AlN was studied in r2SCAN meta-GGA, where its p-type doping limit relative to the valence band maximum equals 0.20 eV and its n-type Fermi-level limit below EC equals -0.24 eV.

ordered Ga0.5Al0.5N [No. 156] was studied in r2SCAN meta-GGA, where its p-type doping limit relative to the valence band maximum equals 0.32 eV and its n-type Fermi-level limit below EC equals -0.47 eV.

Within r2SCAN meta-GGA, rutile GeO2 [P42/mnm] is found to have a p-type doping limit relative to the valence band maximum of 0.46 eV and an n-type Fermi-level limit below EC of -1.21 eV.